First-principles data

With rev-vdW-DF2, we obtain for trigonal Hf2TiTe6 (P-31m, #162) a theoretical bandgap of 0.00 eV. Calculations on monoclinic Ca3Al2Ge4(110) (C2/m, #12) (slab thickness = 7.7 Å) with BLYP (remark: doubtful: it includes the strain energy of another functional's geometry) yield a γ_surf of 0.58 J/m2. With r2SCAN+SOC, we obtain for a neutral H interstitial in Hf2S3 (R-3) (30-atom cell) an electronic DOS in a window of about ±0.4 eV centered on the Fermi energy of 0.339 states/eV per atom. With vdW-DF, we obtain for Pt_{Ni} in tetragonal PdNiGe (P4/nmm, #129) (site fraction 1/8) (remark: doubtful: it includes the strain energy of another functional's geometry) a substitutional energy of -0.03 eV.